Task: estimate the DFT-PBEsol result for NbPd3Au5 (space group Imm2).
Answer: cell volume per atom 16.1 A^3/atom

Task: estimate the MACE-MPA-0 (machine-learned potential) result for ordered Cs<sub>0.5</sub>K<sub>0.25</sub>Rb<sub>0.25</sub>Mg<sub>0.5</sub>Cd<sub>0.5</sub>Sb (space group Fmm2, orthorhombic).
Answer: cell volume per atom 36.4 A^3/atom